Calculated properties

Calculations on Mg3TaPt4 (P4/mmm) with r2SCAN meta-GGA yield a bulk modulus B_0 of 155 GPa.

With r2SCAN meta-GGA, we obtain for LiZnBO3 (P-1) a shear modulus of 42.9 GPa, an elastic modulus of 112 GPa, a lateral contraction ratio ν of 0.30, a D_calc of 3.69 g/cc, a B of 69.3 GPa and a universal anisotropy index A^U of 2.3.

With r²SCAN+rVV10 shifted to the HSE06 gap, we obtain for H4N2TeZn (P21) a threshold energy for direct absorption of 1 per micrometer of 3.38 eV, a theoretical absorption threshold measured from the band-gap energy of 0.01 eV, a threshold energy for direct absorption of 10 per micrometer of 4.16 eV, an absorption coefficient at 589 nm from direct transitions of 0.00 per μm and a η_max of an ideal 0.5 μm thick solar cell (direct transitions only) of 1.7 %.

Calculations on C4H11NO2 (P21/c) with r²SCAN+rVV10 yield an E_f of -0.40 eV atom⁻¹.

Calculations on La5PTe4 (I4/mmm) with r²SCAN+rVV10 yield an EFG tensor eigenvalue V_zz for P of -2.98 ×10²¹ V/m² and an asymmetry parameter of the electric field gradient at P of 0.00.

With r2SCAN meta-GGA, we obtain for UCo2P2 (P4/nmm) an avg. Bader vol. (U) of 18.2 Å^3, an avg. Bader vol. (Co) of 10.9 Å^3 and an avg. Bader vol. (P) of 14.8 Å^3.

Calculations on N3OSc4 (Pm-3m) with r2SCAN meta-GGA yield a shear modulus of 164 GPa, an elastic modulus of 391 GPa, a lateral contraction ratio ν of 0.19, a D_calc of 4.40 g/cc, a B of 211 GPa and a universal anisotropy index A^U of 0.00.

With r²SCAN+rVV10, we obtain for the rubidium indium sulfide Rb3InS3 (C2/m) a bulk modulus B_0 of 22 GPa.

With r2SCAN meta-GGA, we obtain for Cu2CdCl4 (P-42m) a minimum Cu–Cl interatomic distance of 2.32 Å and a minimum Cd–Cl interatomic distance of 2.49 Å.

Calculations on GeS2Sr (C2/m) with r²SCAN + SOC yield a r2SCAN gap with SOC of 0.43 eV.

With r2SCAN meta-GGA, we obtain for intermetallic LaAl2 (Imma) a ρλ figure of merit along the worst transport axis of 23.5 ×10⁻¹⁶ Ω m² and a charge-current spin polarization P_j of 13 %.

With r2SCAN meta-GGA, we obtain for HfPd2Zn (I4/mmm) an unscreened Drude plasma energy of 2.47 eV, a lowest principal unscreened plasma frequency of 2.27 eV, an energy of the lowest-lying plasmon of 13.04 eV, a solar absorptivity of the opaque material of 47 %, a luminous transmittance T_lum for a 10 nm thin film of 22 % and a hyperbolic bandwidth of 0.00 eV.

Calculations on intermetallic Ti5Ru4Ir (P4/mmm) with r2SCAN meta-GGA yield an average Bader charge of Ti of 1.47 e, an average Bader charge of Ru of -1.43 e and an average Bader charge of Ir of -1.63 e.

With r2SCAN meta-GGA, we obtain for the manganese nickel arsenide MnNi5As (P4/mmm) an unscreened Drude plasma energy of 4.32 eV, a lowest principal unscreened plasma frequency of 4.05 eV, an energy of the lowest-lying plasmon of 13.20 eV, a plasmonic quality factor −ε_1/ε_2 at 633 nm of 0.22, a solar absorptivity of the opaque material of 37 % and a luminous transmittance T_lum for a 10 nm thin film of 20 %.

With r2SCAN meta-GGA, we obtain for Ag2S4SiZn (Pmn21) a C11 of 96.3 GPa, a C12 of 48.6 GPa, a C13 of 36.4 GPa, a C22 of 99.6 GPa, a C23 of 58.2 GPa and a C33 of 122 GPa.

With r2SCAN meta-GGA, we obtain for FePd15Sn4 (P4/mmm) a density of states at the Fermi energy including spin-orbit interaction of 0.38 per eV per atom.

With r²SCAN+rVV10, we obtain for the rubidium potassium cadmium bromide Rb3K3CdBr8 (R-3m) an average Bader charge of Rb of 0.84 e, an average Bader charge of K of 0.84 e, an average Bader charge of Cd of 1.10 e and an average Bader charge of Br of -0.77 e.

With r2SCAN meta-GGA, we obtain for Zr4CoRu3 (P4/mmm) a Zr 4d partial density of states at the Fermi level per eV per Zr atom of 0.40, a Co 3d partial density of states at the Fermi level per eV per Co atom of 0.24 and a Ru 4d partial density of states at the Fermi level per eV per Ru atom of 0.20.

Calculations on intermetallic CaSc3Ga4 (P4/mmm) with r2SCAN meta-GGA yield a bulk modulus B_0 of 71 GPa.

With r²SCAN+rVV10, we obtain for Al2S2IBr (Cm) a minimum Al–Br interatomic distance of 2.26 Å, a minimum Al–S interatomic distance of 2.31 Å and a minimum Al–I interatomic distance of 2.47 Å.

With r2SCAN meta-GGA, we obtain for Sc3PtAuIn3 (P-6) a V/N of 20.7 A^3/atom.

With r2SCAN meta-GGA, we obtain for intermetallic Ti3Ni2IrGa3 (P-62m) an E_f of -0.62 eV atom⁻¹.

Calculations on Cm2O2(SO4) (C2/c) with r2SCAN meta-GGA yield a V/N of 12.8 A^3/atom.

With r²SCAN+rVV10, we obtain for AlBrCl4Sn (C2/m) an electron effective mass m* of 0.82 m0.